Relaxed structures from a DFT study of Ga on As's site near the interface of pseudomorphic In0.5Ga0.5As on InP(001)

They can include metastable forms and reference structures, such as a clean host or a free molecule. Learned potentials proposed many of the starting structures, and made any amorphous part.

A periodic cell (As55Ga25In72P40, charge -1, net moment 1 μB), relaxed in HSE06:
192
Lattice="11.8138 0 0 0 11.8138 0 0 0 35.5036" pbc="T T T"
As 4.378 1.56 0.743
As 10.285 1.561 0.744
As 1.532 4.339 0.743
As 7.44 4.338 0.744
As 4.378 7.468 0.744
As 10.285 7.466 0.742
As 1.534 10.245 0.743
As 7.438 10.245 0.742
Ga 2.955 2.947 2.22
Ga 8.862 2.947 2.223
In 0 5.901 2.191
In 5.909 5.902 2.191
Ga 2.956 8.855 2.222
Ga 8.861 8.853 2.219
In 0.003 11.808 2.19
In 5.908 11.808 2.191
As 1.602 1.454 3.668
As 7.508 1.452 3.669
As 4.313 4.436 3.665
As 10.22 4.436 3.671
As 1.6 7.36 3.667
As 7.509 7.36 3.669
As 4.314 10.344 3.671
As 10.221 10.34 3.662
In 0.004 2.942 5.132
In 5.909 2.943 5.128
Ga 2.957 5.895 5.149
In 0 8.848 5.129
In 5.912 8.851 5.132
Ga 8.868 11.798 5.147
Ga 8.864 5.897 5.156
Ga 2.957 11.805 5.155
As 4.33 1.464 6.606
As 10.238 1.453 6.6
As 1.592 4.418 6.603
As 7.496 4.415 6.604
As 4.326 7.368 6.599
As 10.237 7.368 6.609
As 1.582 10.327 6.6
As 7.507 10.322 6.602
Ga 2.957 2.94 8.073
Ga 8.866 2.927 8.063
In 0.007 5.887 8.095
In 5.911 5.894 8.087
Ga 2.952 8.845 8.059
Ga 8.873 8.847 8.08
In 0.003 11.795 8.1
In 5.927 11.802 8.084
As 1.598 1.473 9.545
As 7.513 1.468 9.548
As 4.322 4.407 9.542
As 10.235 4.377 9.53
As 1.595 7.382 9.539
As 7.507 7.371 9.538
As 4.324 10.313 9.51
As 10.228 10.315 9.558
In 5.916 2.937 11.029
Ga 2.954 5.895 11.003
Ga 8.874 5.862 10.981
In 0.009 8.844 11.047
In 5.908 8.854 11.006
Ga 2.981 11.798 10.987
Ga 8.866 11.8 11.039
In 11.804 2.909 11.053
As 10.215 7.32 12.444
As 4.332 1.446 12.482
As 10.265 1.399 12.539
As 1.586 4.43 12.475
As 7.506 4.421 12.479
As 4.344 7.344 12.465
As 1.629 10.348 12.455
As 7.484 10.319 12.47
Ga 8.868 2.92 13.932
Ga 2.963 2.951 13.922
Ga 8.904 8.832 13.926
Ga 2.986 8.857 13.896
In 5.909 5.878 13.984
In 11.806 5.899 13.968
In 5.938 11.811 13.985
In 0.057 11.687 14.089
As 1.621 1.522 15.41
As 4.297 4.404 15.418
As 10.214 4.396 15.421
As 1.613 7.415 15.387
As 7.483 7.393 15.394
As 4.32 10.312 15.418
Ga 10.098 10.324 15.393
As 7.501 1.516 15.452
Ga 2.977 0.033 16.85
Ga 8.853 5.927 16.838
In 11.806 2.935 16.916
In 5.908 2.98 16.92
Ga 2.947 5.917 16.854
In 0.064 8.93 16.872
In 5.928 8.867 16.915
Ga 8.875 11.773 16.893
As 1.516 4.541 18.339
As 4.359 7.31 18.342
As 10.281 7.35 18.298
As 4.373 1.413 18.362
As 10.242 1.419 18.38
As 7.449 4.551 18.354
As 1.565 10.475 18.361
As 7.391 10.463 18.398
In 11.8 0.033 19.942
In 2.937 2.98 19.899
In 8.858 2.992 19.926
In 5.899 5.929 19.944
In 11.792 5.946 19.924
In 2.955 8.879 19.909
In 8.845 8.883 19.885
In 5.87 0.016 19.989
P 1.462 1.521 21.41
P 7.367 1.522 21.417
P 4.428 4.429 21.404
P 10.338 4.455 21.417
P 1.459 7.423 21.4
P 7.372 7.424 21.405
P 4.408 10.333 21.442
P 10.336 10.332 21.399
In 2.929 0.024 22.875
In 8.855 0.017 22.852
In 5.896 2.974 22.9
In 11.805 2.981 22.892
In 2.943 5.926 22.853
In 8.848 5.936 22.867
In 5.904 8.877 22.9
In 11.803 8.88 22.89
P 4.415 1.489 24.361
P 10.326 1.489 24.351
P 1.477 4.457 24.357
P 7.38 4.457 24.359
P 4.417 7.391 24.355
P 10.326 7.399 24.361
P 1.464 10.358 24.364
P 7.387 10.362 24.357
In 5.9 0.015 25.823
In 11.8 0.018 25.828
In 2.945 2.971 25.828
In 8.852 2.968 25.822
In 5.897 5.922 25.828
In 11.806 5.924 25.825
In 2.945 8.875 25.823
In 8.854 8.879 25.829
P 1.469 1.489 27.302
P 7.377 1.489 27.301
P 4.426 4.443 27.305
P 10.333 4.442 27.3
P 1.471 7.396 27.302
P 7.377 7.397 27.302
P 4.426 10.349 27.3
P 10.331 10.352 27.307
In 2.948 0.01 28.771
In 8.852 0.012 28.775
In 5.902 2.963 28.772
In 11.807 2.965 28.772
In 2.947 5.918 28.774
In 8.854 5.917 28.771
In 5.901 8.871 28.772
In 11.808 8.871 28.772
P 4.422 1.491 30.245
P 10.329 1.492 30.247
P 1.478 4.43 30.247
P 7.386 4.43 30.246
P 4.422 7.398 30.247
P 10.329 7.398 30.245
P 1.479 10.338 30.246
P 7.384 10.337 30.247
In 5.902 0.006 31.701
In 11.81 0.005 31.701
In 2.95 2.958 31.737
In 8.856 2.959 31.738
In 5.903 5.912 31.7
In 11.81 5.912 31.701
In 2.95 8.866 31.738
In 8.857 8.865 31.737
P 1.47 1.458 33.192
P 7.377 1.458 33.193
P 4.435 4.453 33.192
P 10.342 4.453 33.192
P 1.47 7.364 33.192
P 7.377 7.364 33.192
P 4.434 10.36 33.192
P 10.342 10.36 33.192
In 5.906 2.954 34.647
In 11.812 2.954 34.646
In 5.905 8.861 34.645
In 11.813 8.861 34.646
In 2.952 0 34.694
In 8.859 0 34.694
In 2.952 5.907 34.694
In 8.858 5.906 34.693

A periodic cell (As55Ga25In72P40, charge -2), relaxed in HSE06:
192
Lattice="11.8138 0 0 0 11.8138 0 0 0 35.5036" pbc="T T T"
As 4.377 1.565 0.742
As 10.283 1.567 0.742
As 1.53 4.344 0.742
As 7.438 4.344 0.743
As 4.377 7.473 0.743
As 10.284 7.471 0.742
As 1.532 10.251 0.743
As 7.436 10.251 0.741
In 0.002 0.003 2.192
In 5.906 0.001 2.196
Ga 2.953 2.954 2.221
Ga 8.861 2.956 2.225
In 0 5.907 2.195
In 5.908 5.909 2.193
Ga 2.954 8.862 2.225
Ga 8.859 8.861 2.219
As 1.597 1.465 3.667
As 7.504 1.464 3.668
As 4.308 4.446 3.663
As 10.216 4.446 3.671
As 1.597 7.371 3.668
As 7.505 7.372 3.667
As 4.309 10.353 3.671
As 10.215 10.352 3.659
In 0 2.954 5.14
In 5.904 2.956 5.132
In 5.909 8.862 5.14
In 11.809 8.865 5.13
Ga 2.95 0.002 5.158
Ga 2.954 5.906 5.153
Ga 8.86 5.912 5.158
Ga 8.864 11.812 5.151
As 4.321 1.478 6.602
As 10.231 1.467 6.6
As 1.586 4.435 6.604
As 7.487 4.435 6.598
As 4.321 7.379 6.6
As 10.228 7.391 6.603
As 1.574 10.343 6.6
As 7.5 10.34 6.602
In 5.913 0.004 8.089
Ga 8.858 2.949 8.062
Ga 2.951 2.954 8.08
In 0.004 5.917 8.094
In 5.907 5.91 8.1
Ga 2.944 8.859 8.065
Ga 8.867 8.869 8.088
In 11.809 11.811 8.111
As 1.591 1.49 9.548
As 7.497 1.494 9.535
As 4.314 4.422 9.546
As 10.223 4.415 9.51
As 1.591 7.401 9.545
As 7.498 7.397 9.54
As 4.309 10.328 9.508
As 10.222 10.331 9.565
Ga 8.85 0.02 11.035
In 5.908 2.953 11.043
In 11.798 2.959 11.034
Ga 2.951 5.91 11.02
Ga 8.875 5.895 10.99
In 5.893 8.877 11.017
Ga 2.96 11.8 11.004
In 0.009 8.865 11.071
As 4.32 1.455 12.481
As 10.246 1.468 12.486
As 1.581 4.447 12.484
As 7.491 4.461 12.474
As 10.215 7.34 12.46
As 4.332 7.367 12.479
As 7.475 10.344 12.458
As 1.603 10.38 12.488
Ga 2.95 2.948 13.937
Ga 8.857 2.955 13.917
Ga 2.955 8.861 13.926
Ga 8.926 8.9 13.938
In 5.931 0.008 13.988
In 0.007 5.931 13.999
In 5.908 5.907 14.01
In 11.753 11.732 14.069
As 1.601 1.5 15.396
As 7.488 1.549 15.433
As 4.301 4.398 15.417
As 10.219 4.403 15.423
As 1.62 7.416 15.447
As 7.513 7.409 15.4
As 4.323 10.309 15.424
Ga 10.171 10.282 15.444
Ga 2.962 5.906 16.849
Ga 8.894 11.787 16.799
Ga 2.945 0.002 16.856
In 0.002 2.929 16.915
In 5.896 2.97 16.92
Ga 8.864 5.925 16.862
In 5.944 8.866 16.921
In 11.764 8.913 16.86
As 1.537 4.523 18.347
As 4.378 7.296 18.347
As 4.373 1.38 18.356
As 10.249 1.398 18.363
As 7.451 4.526 18.358
As 10.308 7.27 18.366
As 1.559 10.405 18.357
As 7.435 10.466 18.374
In 0.006 0.001 19.909
In 2.951 2.951 19.892
In 8.872 2.964 19.915
In 5.912 5.913 19.942
In 2.967 8.866 19.907
In 8.863 8.857 19.864
In 11.803 5.884 19.96
In 5.888 11.795 19.968
P 1.468 1.494 21.408
P 7.372 1.5 21.413
P 4.437 4.41 21.406
P 10.342 4.404 21.45
P 1.474 7.398 21.407
P 7.384 7.411 21.41
P 4.427 10.312 21.449
P 10.346 10.317 21.392
In 8.865 11.81 22.839
In 2.941 0.004 22.864
In 0.004 2.94 22.903
In 5.907 2.955 22.891
In 2.955 5.907 22.852
In 8.858 5.916 22.862
In 5.917 8.857 22.901
In 11.812 8.863 22.876
P 4.423 1.473 24.362
P 10.33 1.459 24.364
P 1.486 4.435 24.362
P 7.387 4.439 24.363
P 4.427 7.373 24.363
P 10.335 7.384 24.361
P 1.473 10.341 24.364
P 7.398 10.347 24.362
In 5.909 0.001 25.818
In 2.955 2.955 25.826
In 8.861 2.952 25.818
In 0.002 5.908 25.818
In 5.906 5.906 25.827
In 2.953 8.86 25.818
In 8.865 8.864 25.825
In 11.81 11.808 25.829
P 1.475 1.476 27.305
P 7.383 1.477 27.304
P 4.432 4.43 27.31
P 10.339 4.431 27.301
P 1.476 7.383 27.304
P 7.384 7.385 27.305
P 4.433 10.338 27.301
P 10.338 10.336 27.315
In 2.955 0 28.769
In 8.859 0.002 28.773
In 0 2.954 28.768
In 5.909 2.953 28.771
In 2.953 5.908 28.772
In 8.862 5.907 28.769
In 0.003 8.858 28.773
In 5.908 8.861 28.768
P 4.426 1.483 30.248
P 10.333 1.486 30.248
P 1.482 4.423 30.248
P 7.39 4.424 30.248
P 4.426 7.392 30.248
P 10.333 7.39 30.249
P 1.484 10.33 30.248
P 7.388 10.33 30.249
In 0.001 0.001 31.7
In 5.907 0.001 31.701
In 2.954 2.954 31.737
In 8.861 2.955 31.737
In 0.001 5.907 31.701
In 5.908 5.907 31.7
In 2.955 8.861 31.737
In 8.861 8.861 31.737
P 1.472 1.456 33.193
P 7.378 1.457 33.193
P 4.437 4.452 33.193
P 10.343 4.452 33.193
P 1.472 7.363 33.193
P 7.378 7.363 33.193
P 4.436 10.359 33.193
P 10.344 10.359 33.193
In 0 2.954 34.647
In 5.908 2.954 34.648
In 0.001 8.861 34.648
In 5.907 8.861 34.647
In 2.954 0.001 34.694
In 8.861 0.001 34.695
In 2.954 5.908 34.695
In 8.861 5.907 34.694

A periodic cell (As55Ga25In72P40, charge +2), relaxed in HSE06:
192
Lattice="11.8138 0 0 0 11.8138 0 0 0 35.5036" pbc="T T T"
As 4.371 1.556 0.743
As 10.278 1.552 0.747
As 1.527 4.33 0.743
As 7.433 4.33 0.745
As 4.372 7.461 0.746
As 10.277 7.461 0.742
As 1.525 10.237 0.745
As 7.433 10.236 0.743
Ga 2.944 2.936 2.209
Ga 8.85 2.935 2.211
In 5.896 5.888 2.179
In 11.803 5.889 2.174
Ga 2.943 8.844 2.211
Ga 8.849 8.839 2.209
In 5.896 11.796 2.174
In 11.803 11.793 2.181
As 1.589 1.439 3.665
As 7.493 1.436 3.665
As 4.3 4.426 3.669
As 10.207 4.426 3.664
As 1.587 7.344 3.664
As 7.496 7.343 3.669
As 4.3 10.336 3.665
As 10.204 10.324 3.669
In 5.892 2.924 5.108
In 11.801 2.929 5.103
Ga 2.938 5.882 5.134
Ga 8.847 5.874 5.136
In 5.891 8.835 5.103
In 11.797 8.824 5.109
Ga 2.941 11.79 5.134
Ga 8.844 11.783 5.131
As 10.22 1.441 6.585
As 4.307 1.452 6.606
As 1.572 4.397 6.6
As 7.481 4.39 6.6
As 10.218 7.34 6.607
As 4.306 7.361 6.594
As 1.566 10.307 6.589
As 7.472 10.304 6.6
Ga 8.846 2.895 8.034
In 5.887 5.873 8.046
Ga 2.927 8.831 8.034
Ga 8.84 8.819 8.038
Ga 2.941 2.93 8.052
In 11.799 5.855 8.075
In 5.887 11.781 8.066
In 11.799 11.781 8.053
As 1.573 1.444 9.537
As 7.486 1.442 9.54
As 10.207 4.337 9.536
As 4.302 4.398 9.534
As 7.48 7.345 9.518
As 1.576 7.359 9.528
As 4.277 10.3 9.531
As 10.205 10.297 9.516
Ga 8.831 5.829 10.941
In -0.001 2.894 11.028
In 5.892 2.923 10.991
Ga 2.937 5.883 10.976
In 5.873 8.812 10.964
In 11.775 8.816 10.975
Ga 8.817 11.731 10.969
Ga 2.945 11.804 10.987
As 10.21 7.276 12.395
As 7.447 10.291 12.448
As 4.317 1.442 12.482
As 10.166 1.375 12.525
As 1.576 4.416 12.473
As 7.475 4.406 12.464
As 4.305 7.342 12.461
As 1.561 10.285 12.474
Ga 8.847 8.731 13.809
In 0.191 0.149 13.914
Ga 2.984 2.975 13.904
Ga 8.84 2.956 13.93
In 5.897 5.886 13.944
In 11.783 5.873 13.939
Ga 2.986 8.855 13.908
In 5.912 11.785 13.956
Ga 9.901 10.346 15.307
As 7.509 1.489 15.417
As 4.317 4.411 15.416
As 10.212 4.393 15.414
As 1.595 7.396 15.357
As 7.477 7.389 15.384
As 4.317 10.305 15.414
As 1.654 1.571 15.477
Ga 8.844 5.912 16.812
Ga 3.012 0.019 16.855
In 0.016 3.019 16.944
In 5.919 2.982 16.948
Ga 2.979 5.923 16.885
In 5.938 8.877 16.901
Ga 8.934 0.198 17.006
In 0.229 8.768 17.083
As 4.385 7.336 18.343
As 10.239 7.353 18.296
As 7.489 10.473 18.308
As 4.388 1.41 18.359
As 1.556 4.572 18.366
As 7.455 4.564 18.351
As 1.575 10.524 18.384
As 10.33 1.514 18.458
In 2.966 2.987 19.938
In 8.858 8.917 19.936
In 0.005 0.044 20.031
In 5.936 0.046 19.972
In 8.852 3.053 19.988
In 5.908 5.944 19.97
In 0.015 5.972 19.961
In 2.991 8.889 19.95
P 1.494 1.539 21.431
P 7.394 1.534 21.419
P 4.45 4.442 21.41
P 10.363 4.495 21.427
P 1.483 7.45 21.41
P 7.387 7.44 21.402
P 10.35 10.341 21.427
P 4.468 10.358 21.41
In 2.974 0.035 22.896
In 8.87 0.034 22.899
In 0.013 3.003 22.925
In 5.912 2.986 22.929
In 2.964 5.936 22.885
In 8.865 5.964 22.903
In 0.012 8.891 22.935
In 5.923 8.889 22.925
P 4.44 1.5 24.37
P 10.346 1.509 24.357
P 1.496 4.473 24.366
P 7.4 4.469 24.358
P 4.436 7.405 24.356
P 10.344 7.415 24.376
P 1.499 10.374 24.361
P 7.399 10.373 24.365
In 0.01 0.03 25.844
In 8.866 2.981 25.847
In 5.912 5.931 25.847
In 2.963 8.882 25.848
In 5.916 0.023 25.854
In 2.96 2.979 25.851
In 0.006 5.933 25.854
In 8.867 8.891 25.858
P 1.484 1.498 27.307
P 7.392 1.499 27.306
P 4.44 4.452 27.307
P 10.346 4.451 27.308
P 1.485 7.406 27.308
P 7.389 7.404 27.306
P 4.439 10.356 27.308
P 10.35 10.365 27.307
In 2.956 0.014 28.788
In 8.864 0.018 28.79
In 0.002 2.968 28.788
In 5.91 2.968 28.787
In 2.956 5.922 28.789
In 8.862 5.922 28.788
In 0.004 8.877 28.787
In 5.909 8.874 28.788
P 4.429 1.494 30.25
P 10.336 7.402 30.248
P 7.393 10.341 30.249
P 10.337 1.496 30.252
P 1.486 4.434 30.25
P 7.393 4.434 30.25
P 4.429 7.401 30.252
P 1.486 10.341 30.251
In 5.905 0.004 31.706
In 11.812 0.004 31.707
In 2.952 2.957 31.744
In 8.859 2.958 31.745
In 5.905 5.911 31.706
In 11.812 5.911 31.706
In 2.952 8.865 31.744
In 8.859 8.864 31.743
P 1.471 1.456 33.195
P 7.378 1.455 33.195
P 4.435 4.452 33.195
P 10.343 4.452 33.196
P 1.47 7.363 33.195
P 7.377 7.362 33.194
P 4.435 10.359 33.196
P 10.342 10.359 33.195
In 5.901 2.947 34.642
In 11.807 2.946 34.644
In 5.9 8.853 34.642
In 11.807 8.854 34.642
In 2.947 5.901 34.691
In 8.853 5.9 34.69
In 2.947 11.808 34.691
In 8.854 11.806 34.691

A periodic cell (As111Ga49In144P80, charge +2), relaxed in HSE06:
384
Lattice="11.8138 11.8138 0 -11.8138 11.8138 0 0 0 35.5036" pbc="T T T"
As -1.535 1.565 0.742
As 1.535 4.333 0.742
As -7.44 7.471 0.745
As -1.535 7.469 0.74
As 4.371 7.471 0.744
As -4.37 10.238 0.745
As 1.536 10.239 0.743
As 7.443 10.241 0.743
As -7.443 13.378 0.744
As -1.534 13.375 0.748
As 4.373 13.378 0.743
As -4.372 16.146 0.746
As 1.538 16.146 0.746
As 7.444 16.147 0.742
As -1.534 19.285 0.745
As 1.536 22.054 0.744
In -0.002 5.9 2.17
Ga -2.952 8.848 2.222
Ga 2.952 8.853 2.224
In -5.908 11.807 2.17
In 0 11.803 2.175
In 5.907 11.807 2.171
Ga -8.863 14.761 2.221
Ga -2.955 14.758 2.225
Ga 2.956 14.759 2.224
Ga 8.86 14.76 2.222
In -5.91 17.713 2.172
In 0 17.713 2.172
In 5.909 17.713 2.171
Ga -2.955 20.667 2.223
Ga 2.954 20.667 2.223
In -0.001 23.621 2.169
As -1.597 4.446 3.667
As 4.306 4.445 3.668
As -4.305 7.346 3.67
As 1.595 7.35 3.667
As -1.594 10.342 3.669
As -7.502 10.353 3.668
As 4.31 10.353 3.667
As 10.217 10.353 3.666
As -10.217 13.258 3.667
As -4.311 13.254 3.67
As 1.601 13.255 3.668
As 7.506 13.258 3.667
As -1.596 16.257 3.667
As 4.315 16.258 3.668
As -4.31 19.164 3.667
As 1.6 19.163 3.668
In -0.001 2.944 5.104
Ga 2.949 5.896 5.15
In -5.903 8.849 5.103
In 0.001 8.842 5.116
In 5.904 8.849 5.104
Ga -8.86 11.805 5.148
Ga -2.953 11.793 5.145
Ga 8.859 11.802 5.148
In -5.912 14.755 5.105
In 0.002 14.754 5.104
In 5.911 14.756 5.11
Ga -2.956 17.706 5.147
Ga 2.958 17.708 5.149
In 0 20.663 5.102
Ga -2.951 5.893 5.156
Ga 2.956 11.802 5.153
As -4.316 4.405 6.611
As 1.579 4.41 6.605
As -1.582 7.371 6.616
As 4.318 7.381 6.599
As -10.227 10.314 6.599
As -4.32 10.311 6.603
As 1.588 10.315 6.604
As 7.49 10.316 6.6
As -7.495 13.287 6.607
As -1.579 13.272 6.589
As 4.329 13.287 6.605
As 10.229 13.288 6.6
As -4.325 16.219 6.599
As 1.593 16.217 6.598
As -1.582 19.19 6.596
As 4.332 19.191 6.598
Ga -2.956 14.73 8.04
In 0.003 17.699 8.049
Ga -2.961 20.649 8.05
In 0 5.882 8.083
Ga -2.949 8.848 8.072
Ga 2.952 8.844 8.067
In -5.902 11.803 8.058
In 0.005 11.799 8.065
In 5.908 11.798 8.066
Ga 8.862 14.744 8.073
Ga -8.863 14.761 8.065
Ga 2.959 14.752 8.069
In -5.917 17.704 8.053
In 5.914 17.709 8.066
Ga 2.961 20.658 8.053
In 0.001 23.614 8.051
As 4.31 4.419 9.541
As -4.308 7.366 9.544
As 1.587 7.373 9.544
As -7.488 10.315 9.534
As -1.589 10.328 9.54
As 4.317 10.326 9.542
As 10.22 10.32 9.52
As -10.232 13.273 9.543
As -4.316 13.274 9.537
As 1.603 13.271 9.539
As -1.581 16.19 9.498
As 4.326 16.23 9.54
As -4.321 19.176 9.529
As 1.61 19.169 9.52
As -1.6 4.401 9.568
As 7.5 13.271 9.552
Ga -2.976 17.633 10.928
In -0.008 20.635 10.945
In 0.006 2.931 11.026
Ga -2.95 5.902 11.023
Ga 2.948 5.897 10.998
In 5.893 8.827 10.995
In -5.889 8.851 11.005
In 0.001 8.857 11.008
Ga -8.833 11.816 10.974
Ga -2.949 11.804 11.001
Ga 2.958 11.798 11.011
Ga 8.837 11.754 10.987
In 0.004 14.74 10.995
In -5.912 14.751 10.995
In 5.909 14.755 11.012
Ga 2.963 17.703 11.002
As -10.205 10.272 12.44
As -1.546 19.058 12.359
As -4.323 4.427 12.488
As 1.575 4.435 12.491
As -1.584 7.378 12.485
As 4.309 7.367 12.482
As -4.315 10.338 12.479
As 1.584 10.339 12.482
As 7.495 10.31 12.497
As 10.161 13.239 12.529
As -7.495 13.272 12.484
As -1.581 13.27 12.475
As 4.337 13.266 12.484
As -4.327 16.231 12.472
As 1.604 16.218 12.465
As 4.337 19.176 12.473
In -11.555 12.015 13.769
Ga -2.895 20.493 13.757
Ga 2.984 2.986 13.915
Ga -8.803 8.859 13.929
Ga -2.949 8.863 13.935
Ga 2.948 8.861 13.931
Ga -2.955 14.746 13.914
Ga 2.96 14.744 13.932
In -0.006 17.65 13.941
In -5.909 17.714 13.946
Ga -2.981 2.983 13.988
In -5.897 5.906 13.98
In 0.002 5.923 13.977
In -5.886 11.816 13.962
In 0 11.807 13.972
In 5.908 11.803 13.989
As 1.618 19.181 15.349
As -1.599 4.433 15.434
As 4.323 4.418 15.434
As -4.307 7.411 15.424
As 1.598 7.416 15.426
As -7.478 10.314 15.42
As -1.595 10.313 15.424
As 4.303 10.316 15.424
Ga 9.793 10.349 15.366
As -4.305 13.312 15.422
As 1.597 13.308 15.421
As -1.598 16.195 15.414
As 4.305 16.222 15.413
As -4.3 19.235 15.399
As 7.476 13.336 15.452
As -10.186 13.364 15.485
Ga -2.967 17.701 16.818
Ga -2.958 5.929 16.887
Ga 2.964 5.932 16.868
In -5.89 8.859 16.929
In 0 8.868 16.924
In 5.914 8.886 16.911
Ga -8.803 11.819 16.86
Ga -2.949 11.811 16.866
Ga 2.947 11.817 16.874
In -5.89 14.772 16.916
In 0 14.751 16.919
Ga 2.966 17.697 16.884
In -0.01 3.019 16.951
Ga 8.88 11.973 17.002
In 5.88 14.796 16.953
In 0.261 20.474 17.112
As 4.39 7.313 18.347
As 1.516 16.344 18.349
As -4.365 16.353 18.348
As -1.596 19.15 18.32
As 4.356 19.124 18.349
As -4.386 4.55 18.363
As 1.555 4.556 18.366
As -1.534 7.305 18.361
As -4.368 10.436 18.356
As 1.533 10.435 18.355
As -10.278 10.508 18.367
As 7.43 10.475 18.357
As -7.431 13.216 18.359
As -1.538 13.197 18.353
As 4.352 13.213 18.361
As 10.295 13.311 18.447
In 2.958 2.973 19.921
In -8.852 8.872 19.938
In -2.952 8.871 19.924
In 2.959 8.876 19.914
In 8.832 8.92 19.939
In -2.951 14.774 19.906
In 2.939 14.782 19.929
In -0.024 0.041 20.017
In -2.983 3.033 19.983
In -5.922 5.931 19.974
In 0.003 5.933 19.973
In 5.91 5.922 19.959
In -5.895 11.825 19.963
In -0.002 11.818 19.965
In 5.883 11.848 19.987
In -0.003 17.742 19.957
P 1.48 1.524 21.425
P -1.464 4.456 21.444
P -4.444 7.423 21.414
P 1.48 7.424 21.413
P 7.377 7.423 21.406
P -7.38 10.342 21.411
P -1.472 10.326 21.414
P 4.43 10.33 21.418
P 10.336 10.335 21.432
P -4.433 13.328 21.407
P 1.46 13.324 21.412
P 7.366 13.336 21.427
P -7.37 16.239 21.409
P -1.481 16.25 21.394
P 4.424 16.24 21.412
P 1.456 19.241 21.407
In -0.001 2.977 22.925
In -2.961 5.942 22.895
In 2.957 5.922 22.874
In -5.912 8.875 22.914
In 0.002 8.875 22.912
In 5.904 8.877 22.914
In -8.86 11.832 22.887
In -2.953 11.827 22.872
In 2.944 11.831 22.88
In 8.848 11.841 22.893
In -5.904 14.781 22.909
In -0.006 14.789 22.903
In 5.892 14.789 22.924
In -2.957 17.74 22.875
In 2.945 17.735 22.876
In -0.004 20.689 22.927
P -1.482 1.488 24.366
P -4.431 4.455 24.364
P 1.488 4.455 24.364
P -1.48 7.401 24.369
P 4.427 7.389 24.359
P -10.333 10.359 24.364
P -4.429 10.361 24.357
P 1.479 10.358 24.362
P 7.384 10.357 24.364
P -7.384 13.3 24.361
P -1.485 13.303 24.352
P 4.416 13.297 24.364
P -4.424 16.266 24.356
P 1.473 16.267 24.357
P -1.486 19.203 24.363
P 4.417 19.206 24.357
In -0.003 0.013 25.843
In -2.959 2.97 25.841
In 2.954 2.967 25.84
In -5.915 5.922 25.84
In -0.001 5.921 25.84
In 5.907 5.918 25.838
In -8.864 8.872 25.842
In -2.958 8.88 25.841
In 2.952 8.872 25.837
In 8.856 8.873 25.842
In -5.907 11.826 25.84
In -0.005 11.831 25.834
In 5.9 11.827 25.841
In -2.956 14.78 25.836
In 2.945 14.781 25.839
In -0.005 17.732 25.842
P 1.476 1.487 27.305
P -1.476 4.442 27.305
P 4.434 4.441 27.306
P -4.435 7.396 27.303
P 1.476 7.395 27.305
P 7.381 7.392 27.306
P -7.383 10.348 27.305
P 4.429 10.346 27.306
P 10.337 10.347 27.306
P -1.477 10.354 27.305
P -4.431 13.302 27.304
P 1.471 13.302 27.305
P 7.38 13.301 27.305
P -1.478 16.253 27.306
P 4.426 16.255 27.304
P 1.472 19.207 27.306
In -0.002 2.962 28.779
In -2.957 5.917 28.779
In 2.952 5.915 28.78
In -5.91 8.869 28.781
In -0.003 8.871 28.777
In 5.904 8.868 28.78
In -8.862 11.822 28.782
In -2.956 11.825 28.783
In 2.949 11.822 28.779
In 8.856 11.822 28.781
In -5.908 14.775 28.781
In -0.004 14.775 28.782
In 5.902 14.776 28.779
In -2.956 17.728 28.783
In 2.949 17.729 28.783
In -0.003 20.682 28.782
P -1.483 1.489 30.247
P -4.427 4.429 30.246
P 1.482 4.429 30.247
P -7.39 7.397 30.249
P -1.483 7.398 30.246
P 4.425 7.396 30.25
P -10.332 10.335 30.249
P -4.426 10.337 30.249
P 1.48 10.336 30.248
P 7.388 10.335 30.249
P -7.389 13.303 30.249
P 4.423 13.303 30.248
P -1.483 13.304 30.252
P -4.425 16.242 30.251
P 1.48 16.242 30.251
P -1.483 19.209 30.251
In -0.003 0.003 31.702
In -2.956 2.957 31.737
In 2.952 2.957 31.739
In -5.909 5.91 31.702
In -0.002 5.911 31.7
In 5.905 5.91 31.704
In -8.863 8.864 31.741
In -2.955 8.864 31.739
In 2.951 8.864 31.739
In 8.858 8.863 31.741
In -5.909 11.817 31.704
In -0.002 11.817 31.704
In 5.904 11.817 31.702
In -2.955 14.771 31.744
In 2.951 14.77 31.741
In -0.003 17.723 31.706
P -1.471 4.452 33.191
P 4.436 4.452 33.195
P -4.437 7.363 33.193
P 1.47 7.363 33.193
P -7.378 10.359 33.195
P -1.471 10.359 33.195
P 4.435 10.359 33.194
P 10.343 10.359 33.195
P -10.343 13.27 33.194
P -4.436 13.269 33.197
P 1.47 13.27 33.196
P 7.377 13.27 33.193
P -1.471 16.265 33.199
P 4.436 16.266 33.194
P -4.436 19.176 33.196
P 1.471 19.176 33.196
In -0.002 2.953 34.64
In -5.908 8.858 34.643
In -0.001 8.858 34.642
In 5.904 8.859 34.644
In -5.909 14.766 34.644
In -0.001 14.764 34.647
In 5.906 14.766 34.642
In -0.002 20.673 34.644
In -2.955 5.904 34.687
In 2.951 5.906 34.689
In -8.862 11.812 34.69
In -2.955 11.811 34.692
In 2.952 11.812 34.691
In 8.858 11.813 34.689
In -2.956 17.719 34.693
In 2.953 17.719 34.691
